DFT results

[r²SCANh] Cd₂AgCu₃Si₂Te₈ (C2): calculated band gap = 1.25 eV
[HSE06 hybrid DFT] α-cristobalite GeO2 (P41212): calculated band gap = 5.33 eV; vs lab value: GeO2 (amorphous): optical gap 5.6 eV (absorption edge, fused glass)
[r2SCAN meta-GGA] PdZrSi (Pnma), (001)-plane biaxial strain: +4.5%: volume = 17.4 Å³ per atom
[r²SCAN-L] Bi₃Pd₈Sr₄Sb (Fmm2), +3% biaxial strain in (010), no Poisson relaxation: density of states within about 0.4 eV of the Fermi level = 0.436 states/eV per atom